Simulation summary

With hybrid DFT (HSE06), we obtain for In2Al5GaP6Sb2 (Pm) (remark: doubtful: it includes the strain energy of another functional's geometry) a mixing energy relative to InAl3P3Sb and InGa3P3Sb in the R3m structure of -11.26 meV/atom.